crystal, case, method, remark, "max(E_j − E_i) over all states i and later states j of the reaction path, including the desorbed state [eV]"
Br-covered Si(111), "reaction H(g) + Br* → HBr(g) (abstraction by a radical) at a surface Si atom, 1.15 nm² cell", rev-vdW-DF2//r2SCAN+rVV10, r2SCAN+rVV10 missed its lab check on barriers, 0.30